LAK on r2SCAN geometries gives an O atom (bonded to 1 Ga and 2 Zn; 3.16 Å from the defect) at interstitial H (charge -1; as H on metal; nearest metals In at 1.9 Å, In at 2.1 Å, Ga at 3.1 Å, Ga at 3.1 Å and Zn at 3.4 Å) in InGaZnO4 (amorphous, low density, 5.24 g/cm³) (remark: such values missed their lab check; a learned potential made the glass; usually not the lowest form at this charge) a C_Q(¹⁷O) of 4.29 MHz.